Calculated properties

alpha-quartz silicon dioxide, Ga-Sn pair (Ga_Si–Sn_Si), charge 0, spin 1/2, about C1 symmetry, nucleus: Ga with 4 O at 1.75 to 1.98 Å, part of the defect, 1.98 Å from the atom with the most spin; DD-PBE0 on HSE06 geometries; quadrupole coupling eQVzz/h of ⁶⁹Ga: 69.2 MHz; net spin on the atom (in its Voronoi cell): -0.007 electrons
aminated monoclinic HfO2(001), with 3.8 bridging NH2 and 3.8 bridging OH per nm², then modified (NH2 replaced by Cl: 0.9 per nm²), recoil ejection of HfCl from the surface, T = 0 K, supercell area 1.06 nm², outward normal recoil of the whole HfCl species, with its Hf atom 2.54 Å deeper than the topmost atom and 5 Hf–O bonds to the surface; RPBE on r2SCAN geometries (remark: not checked against measurements); frozen-atom removal energy (to take neutral HfCl far away with every atom frozen): 17.97 eV